AuPdMo4 (Pmma) by r²SCAN -> net moment 0.00 μB per atom
NbPo2 (P63/mmc) by r2SCAN+rVV10 (remark: the magnetic order is undecided) -> net moment 0.00 μB per atom
Au5Os4Re5Hf12 (P4/mmm) by r²SCAN -> net moment 0.00 μB per atom
Na3LiF4 (Pm-3m) by HSEsol -> net moment 0.00 μB per atom